Computed values

- surface reaction CH2CHC_ads → CHCHC_ads + H_ads on single-crystal Ru(0001): rev-vdW-DF2 (remark: not checked against measurements) reaction energy with each species adsorbed separately -0.23 eV
- the reaction Mo(CO)3* → Mo(CO)2* + CO* on Mo(321): rev-vdW-DF2 (remark: this method puts whole depositions too far uphill) reaction energy with each species adsorbed separately -0.20 eV
- amorphous SiO2 with 1.4 free OH per nm², etch step (*O)3SiF + HF(g) + HF(g) → (*O)2SiF2 + *OH + HF(g) (HF breaking the Si-O back bond, with a second HF as the proton's relay), at the Si that starts bonded to F at 1.58, O at 1.63, O at 1.63 and O at 1.65 Å, whose 1.65 Å bond breaks, 1.45 nm² cell: r²SCAN+rVV10 (remark: not checked against measurements; one patch of a glass that a learned potential made; one site of one small amorphous model; the surface is metastable, as it has a lower form) ΔE_rxn (separated reactants → separated products, best site found) -2.17 eV